Calculated properties

ordered Bi₂Se₁.₅Te₁.₅, sheet, on the lattice of Bi4S3Te3
functional: PET-OMat-S+D3(BJ) (machine-learned potential)
lowest zone-center optical phonon frequency (negative if imaginary): 31.06 cm⁻¹

ordered Hf₀.₅Zr₀.₅O₂ (P4̄m2), -1.5% biaxial strain in the (001) plane, other dimensions held
functional: DFT (PBE)
lowest zone-center optical phonon frequency (negative if imaginary): 96.58 cm⁻¹

TaSiC₂ (P3m1)
functional: PET-MAD-S 1.6 (machine-learned potential)
lowest zone-center optical phonon frequency (negative if imaginary): 86.87 cm⁻¹

ordered In₀.₅Al₀.₅N (P3m1), on the lattice of InGaN2
functional: SevenNet-0 (machine-learned potential)
lowest zone-center optical phonon frequency (negative if imaginary): 152.2 cm⁻¹

Tl2ClI, sheet, +1.5% biaxial strain in its plane
functional: PET-OMAD-S (machine-learned potential)
lowest zone-center optical phonon frequency (negative if imaginary): -39.42 cm⁻¹

Pd₇Pt₇Li₂ (C2)
functional: PET-OMat-S (machine-learned potential)
lowest zone-center optical phonon frequency (negative if imaginary): 52.52 cm⁻¹

Al₃P₂As (Imm2), +1% uniaxial strain along [001]
functional: DFT (PBEsol)
lowest zone-center optical phonon frequency (negative if imaginary): 105.5 cm⁻¹
mean clamped-ion dielectric constant: 8.746

Ru₄Ge₃Pb (R3)
functional: PET-MAD-S 1.6+D3(BJ) (machine-learned potential)
lowest zone-center optical phonon frequency (negative if imaginary): 91.56 cm⁻¹

ZrGe₂O₆ (C222)
functional: MACE-MPA-0 (machine-learned potential)
lowest zone-center optical phonon frequency (negative if imaginary): -90.23 cm⁻¹

GeSi₅C₆ (P3m1), -4.5% biaxial strain in the (0001) plane, other dimensions held
functional: SevenNet-l3i5 (machine-learned potential)
lowest zone-center optical phonon frequency (negative if imaginary): 102.3 cm⁻¹

wurtzite lithium bromide (P6₃mc)
functional: DFT (PBE)
lowest zone-center optical phonon frequency (negative if imaginary): 45.75 cm⁻¹

ordered In₀.₅Ga₀.₅S₀.₅Se₀.₅, sheet, -1.5% biaxial strain in its plane
functional: DFT (PBEsol)
lowest zone-center optical phonon frequency (negative if imaginary): 51.34 cm⁻¹

ordered Hf₀.₅Ti₀.₅O₂ (I4̄m2), +1.6% biaxial strain in the (001) plane
functional: MACE-MPA-0 (machine-learned potential)
lowest zone-center optical phonon frequency (negative if imaginary): -194.3 cm⁻¹

Li3Ag (Fm-3m)
functional: DFT (PBEsol)
lowest zone-center optical phonon frequency (negative if imaginary): 173.4 cm⁻¹

ordered K₀.₅Na₀.₅H (P4/mmm), +3% shear strain between [110] and [001]
functional: BLYP+D3(BJ)
lowest zone-center optical phonon frequency (negative if imaginary): 74.21 cm⁻¹

yttrium dihydride (Fm3̄m), on the lattice of LaH2
functional: DFT (PBEsol)
lowest zone-center optical phonon frequency (negative if imaginary): 632.7 cm⁻¹

Sn2PbSi (P3m1)
functional: PET-MAD-S 1.6 (machine-learned potential)
lowest zone-center optical phonon frequency (negative if imaginary): 31.44 cm⁻¹

B2 cobalt aluminide (Pm3̄m), -1% biaxial strain in the (001) plane
functional: CHGNet 0.3.0 (machine-learned potential)
lowest zone-center optical phonon frequency (negative if imaginary): 217.8 cm⁻¹

SnGeO4 (Cmmm), +1% biaxial strain in the (001) plane
functional: CHGNet 0.3.0 (machine-learned potential)
lowest zone-center optical phonon frequency (negative if imaginary): 97.14 cm⁻¹

GaBNP (P3m1)
functional: DFT (PBE)
lowest zone-center optical phonon frequency (negative if imaginary): 158.9 cm⁻¹

MgIn3 (Pm-3m)
functional: DFT (PBEsol)
lowest zone-center optical phonon frequency (negative if imaginary): 64.70 cm⁻¹

Ni₂CoMo (F4̄3m)
functional: SevenNet-l3i5 (machine-learned potential)
lowest zone-center optical phonon frequency (negative if imaginary): 114.3 cm⁻¹

silver aluminium telluride (P3̄m1), +3% biaxial strain in the (0001) plane
functional: DFT (PBE)
lowest zone-center optical phonon frequency (negative if imaginary): 38.87 cm⁻¹

CuNi₂Co (Cmmm)
functional: MACE-MPA-0 (machine-learned potential)
lowest zone-center optical phonon frequency (negative if imaginary): 117.4 cm⁻¹

OsSb2 (Pnnm)
functional: DFT (PBEsol)
lowest zone-center optical phonon frequency (negative if imaginary): 92.89 cm⁻¹

HfMn₂V (Fm3̄m)
functional: MACE-MPA-0 (machine-learned potential)
lowest zone-center optical phonon frequency (negative if imaginary): 208.7 cm⁻¹

SnPbO₂S (P4/mmm)
functional: SevenNet-l3i5 (machine-learned potential)
lowest zone-center optical phonon frequency (negative if imaginary): -153.8 cm⁻¹

ordered Hg₀.₅Zn₀.₅Se₀.₅Te₀.₅ (P3m1)
functional: PET-MAD-S 1.6 (machine-learned potential)
lowest zone-center optical phonon frequency (negative if imaginary): 31.51 cm⁻¹

Cr2HfCN2 (I4/mmm)
functional: MACE-MPA-0 (machine-learned potential)
remark: not the ground state
lowest zone-center optical phonon frequency (negative if imaginary): -81.16 cm⁻¹

ordered In₀.₅Ga₀.₂₅Al₀.₂₅Sb (P3m1)
functional: MACE-MPA-0 (machine-learned potential)
lowest zone-center optical phonon frequency (negative if imaginary): 32.61 cm⁻¹

ZnBe₃O₃S (Pm)
functional: AM05
remark: doubtful
lowest zone-center optical phonon frequency (negative if imaginary): 88.00 cm⁻¹

YPtBi (F-43m), -3% biaxial strain in the (111) plane
functional: DFT-LDA
lowest zone-center optical phonon frequency (negative if imaginary): 126.3 cm⁻¹